DFT results

Crystal & Symmetry & System & Method & Remark & Summed spin population Σρ(Al) [electrons] & Summed spin population Σρ(Ge) [electrons] & Summed spin population Σρ(N) [electrons] & Summed spin population Σρ(Si) [electrons] \\
\hline
wurtzite aluminum nitride & P6$_3$mc, hexagonal & Ge-Si pair (Ge$_\text{Al}$–Si$_\text{Al}$), q = +1, S = 1/2, approximate Cs symmetry & DD-PBE0 on HSE06 geometries & this charge is never the stable one & 0.10 & 0.31 & 0.57 & 0.02 \\